{"compound": "gaseous HfCl4(NH2Me)", "method": "PBE0-D3(BJ)", "molecular dipole moment [D]": 5.74, "HOMO eigenvalue [eV]": -8.79, "computed HOMO–LUMO gap [eV]": 7.11, "ZPVE [kJ/mol]": 190.9, "standard entropy S° at 298 K [J/(mol K)]": 459, "harmonic wavenumber of the strongest infrared band [cm-1]": 368}
{"compound": "H adsorbed on clean AlN(10-10), coverage 4.3 nm⁻²", "system": "reaction 1/2 H2(g) → H(surface), simulation cell with a 0.93 nm² cross-section parallel to the surface", "method": "RPBE//r2SCAN+rVV10", "remark": "not checked against measurements", "average ΔE of reaction over the coverage range from zero to the present coverage [eV]": -0.78, "average ΔE of reaction over the coverage range from 2.2 per nm² to the present coverage [eV]": -0.87}
{"compound": "gas-phase reaction Rh(CH2CHCHCH2)Cp → Rh(CH2CHCHCH)Cp + H", "method": "RPBE//PBE0-D3(BJ)", "remark": "not checked against measurements", "heat of reaction, ΔH, at 298 K [kJ/mol]": 369.3}
{"compound": "quartz (SiO2)", "space_group": "No. 154", "system": "hydrogen at an interstitial site paired with fluorine at an interstitial site, charge +1, spin 1/2, about C1 symmetry, nucleus: Si with 4 O at 1.59 to 1.69 Å, 1.69 Å from the atom with the most spin", "method": "r2SCAN on HSE06 geometries", "remark": "HSE06, which gave the structure, may spread the hole too far", "atomic spin population (Voronoi partitioning) [electrons]": -0.010}
{"compound": "amorphous InGaO_x (In/Ga = 1/1)", "system": "In atom (bonded to 6 O at 2.07 to 2.30 Å), quenched, defect-free, sample ID 2", "method": "LAK on r2SCAN geometries", "remark": "such values missed their lab check, which had only other elements; a learned potential made the glass", "nuclear quadrupole interaction constant C_Q(¹¹⁵In) [MHz]": -266}
{"compound": "CH2C(O)O adsorbed on Cu(111)", "method": "rev-vdW-DF2", "sum of net atomic Bader charges over the adsorbate [e]": -1.00, "adsorption-induced work function change at a coverage of one adsorbate per 0.9 nm² [eV]": 0.10, "wavenumber of the stiffest harmonic adsorbate mode [cm-1]": 3113}
{"compound": "Mg2Cu3Si", "space_group": "P63/mmc", "method": "DFT-r2SCAN", "remark": "not checked against measurements", "squared Drude plasma frequency (ħω_p)² along a [eV²]": 21.2, "squared Drude plasma frequency (ħω_p)² along c [eV²]": 46.0}
{"compound": "Si(110) with an adlayer of H", "system": "band of the bend of SiH bonded to Ge and two Si (4 modes per cell) at the reacting site before the step H* + H* → H2(g) (at two bonded surface atoms (Si-H and Ge-H)), cell covering 1.3 square nanometres", "method": "r2SCAN+rVV10", "ω_harm (lowest mode of the band) [cm-1]": 625, "highest harmonic frequency in the band [cm-1]": 635}